gaseous Nb(NMe2), name: (dimethylamido)niobium | ωB97M-V//ωB97X-D3(BJ) (remark: not checked against measurements) | ionization energy without geometry relaxation 6.13 eV | adiabatic ionization potential 5.95 eV | EA_vert 0.54 eV | EA_ad 0.59 eV | anion VDE 0.59 eV
reaction Ru(MeCp)2(g) + 12 HCOOH(g) → Ru(s) + 24 CO(g) + 19 H2(g) | optB88-vdW//rev-vdW-DF2 (remark: this method missed its lab check, putting depositions too far uphill) | ΔE_elec of reaction 27.41 eV | thermodynamic driving force as ΔG of reaction at 200 °C, each gas at 1 bar 2.48 eV | thermodynamic driving force as ΔG of reaction at 300 °C, each gas at 1 bar -1.68 eV | thermodynamic driving force as ΔG of reaction at 400 °C, each gas at 1 bar -5.87 eV
zinc-blende gallium phosphide, chlorine replacing phosphorus, defect charge +2, concentration 1e20 cm⁻³, carrier-phonon scattering not included | PBEsol (partly with r²SCAN force constants) + T-matrix and Boltzmann transport (remark: the same calculation in r2SCAN missed its lab check on dopants that give free carriers; the defect's scattering is probably a little low) | lattice thermal conductivity at room temperature with a boundary scattering length of 20 nm 6.00 W/(m·K) | lattice thermal conductivity at room temperature with a boundary scattering length of 100 nm 11.7 W/(m·K) | lattice thermal conductivity at room temperature with a boundary scattering length of 1000 nm 20.7 W/(m·K)
reactant complex (RC) for the ligand-exchange reaction ZrF4 + SiH3N(CH3)2 → Zr(N(CH3)2)F3 + SiH3F in the gas phase, spin multiplicity 1 | PW6B95-D3(BJ)//ωB97X-D3(BJ) (remark: not checked against measurements) | H(298 K) − ΣH(free reactants, 298 K) -82.0 kJ mol⁻¹
Lu-Ta co-doped m-HfO2 (P21/c), 3.12 cat% Lu and 3.12 cat% Ta, zero stress, one Hf30LuTaO64 special quasirandom structure (SQS) | r²SCAN+rVV10 | mass density 10.198 g/cm^3 | effective polar-mode frequency 344 1/cm
gaseous Se(NCO)2, name: bis(isocyanato)selenium | ωB97X-D3(BJ) | zero-point vibrational energy (ZPVE) 0.727 eV | lowest normal-mode frequency (harmonic) 15 1/cm | highest harmonic frequency 2328 1/cm
single Ti impurity on a lattice site in the uppermost plane of the stepped (321) surface of Mo | RPBE on rescaled rev-vdW-DF2 geometries (remark: the same calculation in rev-vdW-DF2 missed its lab check on pure metals) | E_f(Ti_Mo) with respect to solid Ti and Mo -0.80 eV | segregation energy relative to the equivalent site 4.0 Å below the surface (negative if this site is favored) -0.01 eV
HfZrO4 (space group Cmmm), P on Hf's site | DFT (r2SCAN) | Bader charge of the P atom in charge state +1 3.83 e | Bader charge of the P atom in charge state -1 2.30 e